{"formula": "a single Mg adatom on Ag(100)", "xc": "r2SCAN+rVV10", "remark": "this method missed its lab check on metal adatoms", "adsorption energy from the free atom (negative if bound) [eV]": -1.701}
{"formula": "bixbyite In2O3", "sg": "Ia-3", "case": "Co on In's site, on the In site with 6 O neighbours at a mean 2.18 Å, net spin 1 μB at charge +1 and 2 μB at charge 0, in a metastable form at charge 0", "xc": "DD-r2SCAN + one-dimensional multiphonon theory with HSE06 coupling", "remark": "a lower electronic state was found; from an extrapolated curve; other routes probably dominate; depends on where the coupling is taken; such values missed their lab check badly, and real capture can be far faster", "direct multiphonon capture cross-section at 300 K (electron capture at charge +1) [cm²]": 2e-17}
{"formula": "amorphous Ta2O5 with 4.7 OH per nm²", "case": "reaction O-Zr(NMe2)3* + H2O → O-Zr(NMe2)2(OH)* + HNMe2 (co-reactant's ligand exchange; following O-H* + Zr(NMe2)4 → O-Zr(NMe2)3* + HNMe2; the grafted Zr is bonded to two O and one OH of the surface), 1.27 nm² cell", "xc": "RPBE//r2SCAN+rVV10", "remark": "r2SCAN+rVV10 missed its lab check on barriers; a higher saddle may lie on the way; one patch of a glass that a learned potential made; other bonds change too; the reference surface relaxed to a lower form; the starting fragment isn't quite the equation's", "reverse barrier (from the adsorbed products) [eV]": 1.51, "overall barrier (largest rise from any state to a later one, desorption included) [eV]": 0.95}
{"formula": "clean germanium (001) surface with a 2×1 reconstruction", "case": "reaction Al(CH3)3(g) → Al(CH3)2* + CH3* (dissociative adsorption; the two halves go to the two atoms of one dimer) at whichever two nearby dimer atoms give the lowest path (bare Ge and bare Ge), slab model with a 2.56 nm² lateral cell", "xc": "r2SCAN+rVV10", "zero-point correction to the reaction energy (from the separated reactants to the product) [eV]": 0.08}